compound & symmetry & functional & result \\
\hline
BiO$_4$Y & P2$_1$/c, monoclinic & r2SCAN & magnetic moment 0.00 μB/atom \\
Ir$_2$Ni & Immm, orthorhombic & r2SCAN & computed band-gap energy 0.00 eV \\